Simulation summary

Formula & Symmetry & Case & Theory & Remark & Hole mass (harmonic mean over directions) [m_e] \\
\hline
defect chalcopyrite CdAl$_{2}$Se$_{4}$ & I-4 & +1.6% isotropic strain within the (001) plane & DFT-PBEsol & doubtful & 1.008 \\